DFT (r2SCAN) run on ErFe6Al6 [No. 71] finished: bulk elastic modulus = 120 GPa
DFT (r2SCAN) run on (11-20) Hf3O surface [No. 167] finished: specific surface energy = 2.10 J/m2
r²SCAN+rVV10 run on ScMgIn [No. 189] finished: second-highest principal plasma energy divided by the highest = 0.69, planar-surface α_s = 41 %, T_vis (daylight, 200 nm thick film) = 0.00 %, Q_LSP (−ε′/ε″) at 555 nm = 0.34, reflectance at 555 nm = 59 %, polarization contrast in reflectance at 555 nm = 12 points
Meep, on r²SCAN run on NaCa2OsO6 [No. 4], gap: HSE06, wavelength: 365, period: 100, width: 30, height: 150 finished: wire-grid polarisation extinction ratio for 365 nm light = 16.3 dB, wire-grid transmittance T at λ = 365 nm = 62 %